Simulation summary

Q: What does HSE06 on r2SCAN geometries give for a Zn atom (bonded to 5 O at 1.95 to 2.19 Å) in amorphous InGaZnO4 of low density (5.53 g/cm³) (defect-free, quenched sample 2) (remark: such values missed their lab check; a learned potential made the glass)?
A: The nuclear quadrupole coupling constant C_Q of ⁶⁷Zn is -20.3 MHz.